r2SCAN+rVV10 predicts that a surface Rh atom (bonded to 9 Rh, and to C of the adsorbate; 0.1 Å above the adsorbate-free surface's top heavy atom; one of 4 alike) beside intact adsorbed dicobalt hexacarbonyl tert-butylacetylene on uncovered (111) face of rhodium (adsorbed at an areal density of 1.01/nm²) (remark: at best metastable, as a reacted form is lower) has a shortest Rh–Rh bond length of 2.64 Å, a longest Rh–Rh bond of 2.79 Å and an interatomic distance of the Rh-C bond (substrate to adsorbate) of 2.03 Å.